At the r2SCAN+U level, the (10-1) surface of Cu3Al4O8 in P21/c (remark: may be polar) shows a surface energy σ of 1.3 J/m^2.
At the r2SCAN+rVV10 level, the α-Bi<sub>4</sub>Rh(211) surface shows a surface energy σ of 0.6 J/m^2.
At the r²SCAN level, the cubic Laves phase Co<sub>2</sub>Hf(331) surface shows a surface energy σ of 2.6 J/m^2.
According to GGA-PBEsol, the (210) surface of MgPdIn in F-43m has a surface energy σ of 1.0 J/m^2.
According to r²SCAN, the Zn<sub>7</sub>GeS<sub>8</sub>H<sub>8</sub>Cl<sub>8</sub>(100) surface in P1, No. 1 (remark: perhaps lowered by a distortion) has a surface energy σ of 0.2 J/m^2.
According to r²SCAN, the (0001) surface plane of thallium lutetium oxide (TlLuO<sub>2</sub>) in R-3m, No. 166 has a surface energy σ of 0.0 J/m^2.
At the r²SCAN level, the (102) surface of GaAl3N4 in I-42m shows a surface energy σ of 2.4 J/m^2.
According to r²SCAN, the intermetallic Ni<sub>3</sub>Ir<sub>13</sub>(111) surface in Amm2, No. 38 has a surface energy σ of 2.6 J/m^2.
According to r²SCAN, the intermetallic HfTiCu(10-11) surface in P6<sub>3</sub>/mmc, No. 194 has a surface energy σ of 1.9 J/m^2.
At the r²SCAN level, the (01-12) surface plane of magnesium nickel titanium oxide (Mg<sub>3</sub>NiTi<sub>4</sub>O<sub>12</sub>) in R-3, No. 148 shows a surface energy σ of 1.1 J/m^2.
According to r²SCAN, the GeSi<sub>4</sub>C<sub>5</sub>(132) surface in I-4, No. 82 (remark: may be polar) has a surface energy σ of 3.1 J/m^2.
At the r²SCAN level, the (221) surface plane of thulium gallium oxide (Tm<sub>3</sub>GaO<sub>6</sub>) in Cmc2<sub>1</sub>, No. 36 (remark: may be polar) shows a surface energy σ of 1.4 J/m^2.
At the GGA-PBEsol level, the (103) facet of SmFe2Si2 in No. 139 (spin-restricted) shows a surface energy σ of 2.0 J/m^2.
According to r²SCAN, the (110) surface plane of scandium gallium nitride (ScGa<sub>3</sub>N<sub>4</sub>) in Pmn2<sub>1</sub>, No. 31 has a surface energy σ of 1.8 J/m^2.
According to r²SCAN, the (10-14) surface plane of lanthanum palladium silicide (La<sub>2</sub>Pd<sub>6</sub>Si) in R-3m, No. 166 has a surface energy σ of 1.3 J/m^2.
At the r²SCAN level, the (110) surface plane of cesium hafnium tungsten oxide (Cs<sub>2</sub>HfW<sub>3</sub>O<sub>12</sub>) in P4<sub>3</sub>32, No. 212 (remark: perhaps lowered by a distortion) shows a surface energy σ of 0.8 J/m^2.